{"compound": "Au2HgSiS3Se", "space_group": "Cm, No. 8", "method": "PBEsol", "remark": "doubtful", "theoretical band gap [eV]": 0.24}
{"compound": "TaMo3Ru10Co2", "space_group": "I4/mmm, No. 139", "system": "at 2.5 GPa", "method": "N12", "theoretical band gap [eV]": 0.00}
{"compound": "Hf4Mn", "space_group": "Ibam, No. 72", "method": "rMS-RPBEl", "theoretical band gap [eV]": 0.00}
{"compound": "Hf3Ta5N8", "space_group": "Amm2", "method": "HSE06", "theoretical band gap [eV]": 0.00}
{"compound": "LaPdGaSi", "space_group": "Cmcm, No. 63", "method": "r2SCAN", "theoretical band gap [eV]": 0.00}
{"compound": "HgGa2Te2Se2", "space_group": "P1, No. 1", "method": "HSE03", "theoretical band gap [eV]": 1.37}
{"compound": "InGa2BAs4", "space_group": "R3m, No. 160", "method": "mBEEF", "theoretical band gap [eV]": 0.00}
{"compound": "Cr3In", "space_group": "Pm-3n, No. 223", "method": "r2SCAN", "theoretical band gap [eV]": 0.00}
{"compound": "PbRuO3", "space_group": "Pnma", "system": "at 4 GPa", "method": "HSE06", "remark": "doubtful: the cell isn't fully relaxed", "theoretical band gap [eV]": 0.00}
{"compound": "Ca2Ti2O5", "space_group": "P4/mmm, No. 123", "system": "at the lattice parameters of Sr2Ti2O5", "method": "PBEsol+DMFT", "theoretical band gap [eV]": 0.00}
{"compound": "ZrTi3B2", "space_group": "P-1, No. 2", "method": "r2SCAN+D3(BJ)-ATM", "theoretical band gap [eV]": 0.00}
{"compound": "VMoB2", "space_group": "Pm, No. 6", "method": "PBEsol", "theoretical band gap [eV]": 0.00}
{"compound": "Mo3VS8", "space_group": "P-6m2, No. 187", "method": "rev-vdW-DF2+SOC", "theoretical band gap [eV]": 0.00}
{"compound": "HfZr3Sb2As2", "space_group": "P3m1, No. 156", "method": "HSEsol", "theoretical band gap [eV]": 0.00}
{"compound": "Mg4Zn3O7", "space_group": "R-3m, No. 166", "method": "LDA", "theoretical band gap [eV]": 2.43}
{"compound": "SrTiV2O8", "space_group": "P-3, No. 147", "system": "at the lattice parameters of SrGeV2O8", "method": "HSE06", "theoretical band gap [eV]": 4.28}
{"compound": "B4BiAsSb2", "space_group": "Amm2, No. 38", "system": "+1.6% biaxial strain parallel to (001)", "method": "B3PW91", "theoretical band gap [eV]": 1.41}
{"compound": "CoAg", "space_group": "R-3m, No. 166", "system": "ferromagnetic configuration", "method": "LDA", "theoretical band gap [eV]": 0.00}
{"compound": "Al5Ga3P4As4", "space_group": "P1, No. 1", "system": "under uniaxial strain of -4.5% in the [100] direction, other dimensions fixed", "method": "r2SCAN", "theoretical band gap [eV]": 0.00}
{"compound": "Y2ZnMnO6", "space_group": "C2/m", "system": "no spin", "method": "PBEsol", "theoretical band gap [eV]": 0.00}
{"compound": "C7H9N", "space_group": "Fdd2, No. 43", "method": "rVV10", "theoretical band gap [eV]": 3.76}
{"compound": "Sc3Cu3SeS5", "space_group": "P31m, No. 157", "method": "HISS", "theoretical band gap [eV]": 2.42}
{"compound": "Ir3CuZn4", "space_group": "Cmcm, No. 63", "method": "LDA", "theoretical band gap [eV]": 0.00}
{"compound": "W2Ru3Ni", "space_group": "Cm, No. 8", "system": "+2.4% (100) biaxial strain, out-of-plane dimension fixed", "method": "r2SCAN+SOC", "theoretical band gap [eV]": 0.00}